(110)-oriented HfAuCuZn surface (#216), 4.5-Å-thick slab by MVS => mean density of states in a window of roughly ±0.2 eV centred on E$_{F}$ 0.551 states/eV per atom
RaCd2P2 (I4/mmm), neutral Cd interstitial, 25-atom cell by mBJ => theoretical largest eigenvalue gap in the neighborhood of the Fermi level 0.511 eV, theoretical HOMO-LUMO energy gap ΔE$_{HL}$ 0.000 eV
Sc$_{2}$InN$_{3}$ (#47), neutral interstitial nitrogen, 24-atom simulation cell by LDA (remark: doubtful: the moment doesn't fit the electron count, so bands are partly filled on this k-mesh) => net μ$_{spin}$ per cell 0.634 μ_B, maximum site-projected spin moment 0.130 μ_B
LaPtGaN (#129), neutral gallium on the platinum site, 32-atom simulation cell by r2SCAN => mean outward NN displacement Δr around the defect 0.007 Å, maximum host-atom displacement 0.069 Å
Ca3Cu2Al7 (C2/m), (100) surface, 4.5 Å film by SG4 => mean density of states in a window of roughly ±0.2 eV centred on E$_{F}$ 0.625 states/eV per atom
(10$\bar{1}$0)-oriented Ti$_{5}$Si surface (#155), 8.6-Å-thick slab by BEEF-vdW => theoretical band gap E$_{g}$ 0.00 eV
Zr3Zn4In2 (C2/m), (110) surface, 7.9 Å film by LDA => work function Φ 4.42 eV
Pd$_{8}$Au$_{3}$, (100) slab, t$_{film}$ ≈ 8 Å, surface ∥ parent {510}_cubic, outermost Pd → Ni by PBEsol => work function Φ 5.09 eV
(10$\bar{1}$0)-oriented Mg$_{2}$Ge surface (#189), 12.3-Å-thick slab by r2SCAN => mean density of states in a window of roughly ±0.2 eV centred on E$_{F}$ 0.218 states/eV per atom
Y$_{3}$PtAl$_{3}$Ge$_{2}$ (#189), neutral oxygen in an interstitial position, 27-atom simulation cell by r2SCAN => mean density of states in a window of roughly ±0.4 eV centred on E$_{F}$ 0.358 states/eV per atom
(100)-oriented SrAu$_{5}$Ga surface (#119), 10.7-Å-thick slab by HSE06 (remark: doubtful: it includes the strain energy of another functional's geometry) => surface formation energy 0.81 J m-2
chalcopyrite AgGaSe2 (I-42d), Ge substituting for Se, 1 in 16 by PBEsol => theoretical largest eigenvalue gap in the neighborhood of the Fermi level 0.227 eV, theoretical HOMO-LUMO energy gap ΔE$_{HL}$ 0.227 eV [expt.: undoped AgGaSe2 (I-42d): band gap 1.83 eV]
Bi$_{2}$InSe$_{4}$I (#12), neutral krypton in an interstitial position, 24-atom simulation cell by HSE06 => theoretical largest eigenvalue gap in the neighborhood of the Fermi level 1.451 eV, theoretical HOMO-LUMO energy gap ΔE$_{HL}$ 1.451 eV
(11$\bar{2}$0)-oriented PbSnSe$_{2}$ surface (#166), 4.3-Å-thick slab by PBEsol => valence band maximum below the vacuum level 4.73 eV
(101)-oriented Mg$_{5}$Pd$_{4}$Ni surface (#123), 11.8-Å-thick slab by MACE-MPA-0 (machine-learned potential) => surface formation energy 1.44 J m-2
Cd$_{3}$S$_{2}$Te (#15) by MS0 (remark: doubtful: it includes the strain energy of another functional's geometry) => formation enthalpy -0.40 eV atom⁻¹